{"compound": "orthorhombic ZrCrAl", "space_group": "#63", "system": "double counting: fixed, kelvin: 600", "method": "PBEsol+DMFT at 600 K with a fixed double counting, paramagnetic", "paramagnetic DMFT band gap [eV]": 0.0, "mass enhancement m*/m from DFT+DMFT": 2.0, "Sommerfeld constant per formula unit calculated within DMFT [mJ/(mol K²)]": 16.4, "DMFT long-time local moment along one axis in the paramagnetic state, maximum over sites [μ_B]": 1.5, "largest equal-time local moment along one axis in DMFT [μ_B]": 2.61}
{"compound": "tetragonal Li3ZnH5", "space_group": "#140", "method": "PBE", "heat of formation [eV per atom]": -0.2}
{"compound": "triclinic CoFeVO5", "space_group": "#2", "method": "r2SCAN+U", "cell volume per atom [Å3/atom]": 11}
{"compound": "CsOsF6", "space_group": "F-43m", "method": "HSE06", "computed bandgap energy [eV]": 3.8}
{"compound": "hexagonal VZn2", "space_group": "#191", "method": "PBE", "heat of formation [eV per atom]": 0.0}
{"compound": "Sb3AsO6", "space_group": "P-1", "method": "HSE06", "computed lowest direct bandgap [eV]": 4.27, "computed E_g^SOC [eV]": 4.21}
{"compound": "monoclinic BaSnS2", "space_group": "#9", "method": "r2SCAN+rVV10", "computed bandgap energy [eV]": 1.9, "expt.": "BaSnS2 (monoclinic, P21/c): band gap 2.4 eV"}
{"compound": "tetragonal Sr3MnAsF5", "space_group": "#129", "method": "r2SCAN+U", "theoretical density [g/cm3]": 4.58, "formation energy ΔE_cp relative to the most competing phases [meV/atom]": -94}